Formula  Space group  System  Functional  Remark  Result
zinc-blende AsB  -  Ir on the B site  DD-RSH-CAM  -  zero-phonon line (ZPL) for electron capture at q = +1 1.08 eV
Hf(CH3)2* → Hf(CH3)* + CH3* on the Si-terminated HfSi(210) surface (b < c < a)  -  -  rev-vdW-DF2  -  dTS(Hf-C), breaking bond 3.93 angstrom; absolute value of the transition-state imaginary frequency, frozen slab 130 cm⁻¹; net QTAIM charge on the adsorbate in the transition state -0.23 e; ZPE correction to Ea,fwd 0.00 eV
intermediate of the gas-phase ligand exchange MoOCl3 + Al(N(CH3)2)3 → MoO(N(CH3)2)Cl2 + Al(N(CH3)2)2Cl  -  multiplicity 2, with the old bond retained and the new bond formed  PW6B95-D3(BJ)//ωB97X-D3(BJ)  not checked against measurements  enthalpy at 298 K with respect to the infinitely separated reactants -193.3 kJ mol⁻¹
a-InZnO (In:Zn = 1:5)  -  Zn atom (bonded to 4 O; 2.51 Å from the defect) at an O vacancy (charge +2; the missing O was bonded to 4 Zn; nearest metals Zn at 1.9 Å, Zn at 2.2 Å, Zn at 2.5 Å, Zn at 2.5 Å and Zn at 3.3 Å)  r²SCAN  such values missed their lab check; a learned potential made the glass  ⁶⁷Zn quadrupolar coupling constant C_Q -16.2 MHz; quadrupolar asymmetry parameter ηQ 0.71
surface-chlorinated monoclinic HfO2(-111) (Cl coverage: 9.2 atoms/nm²)  -  ligand transfer Cl* + CF3COOH → CF3COO* + HCl, which hands CF3COO to a top Hf atom (originally bonded to 4 O and 3 Cl), 1.31 nm² supercell  RPBE//r²SCAN+rVV10  r2SCAN+rVV10 missed its lab check on barriers; a lower path may exist; includes the strain of a crowded layer  activation energy Ea, referenced to the adsorbed state 1.52 eV; relative energy of the transition state, with the separated reactants as zero 1.57 eV; overall barrier height with desorption, max(Ej − Ei) for state j after state i 1.57 eV
BN  F-43m  O on N's site next to a vacancy of N, charge +1, spin 1/2, about Cs symmetry, nucleus: N with 4 B at 1.54 to 1.56 Å, 2.54 Å from the atom with the most spin, mean of 2 alike  r²SCAN on HSE06 geometries  this charge is never the stable one  net unpaired spin inside the atomic Voronoi polyhedron 0.033 electrons
gaseous V(NCO)3  -  name: tris(isocyanato)vanadium  ωB97M-V//ωB97X-D3(BJ)  not checked against measurements; a structure keeps a stray imaginary mode  adiabatic electron affinity 3.12 eV
an O vacancy with added N near the interface of amorphous SiO2 on amorphous InGaZnO4 (model 2)  -  2.3 Å into the amorphous InGaZnO4 from interface 1  HISS  one site in one model; shallow levels aren't counted; the defect moves or rebonds away from this site; includes a wider rearrangement of the stack; a more oxidized form may be more stable  equilibrium trap charge state with EF at Ev of a-InGaZnO4 5 e